Calculated properties

intermetallic Y$_{12}$Ni$_{5}$Cu$_{2}$ [Imm2, orthorhombic] by r2SCAN meta-GGA -> crystallographic density D$_{x}$ 5.44 g/cc, decomposition energy (negative if stable) 49 meV/atom, atomization energy per atom 4.45 eV/atom, total DOS at the Fermi energy 1.05 per eV per atom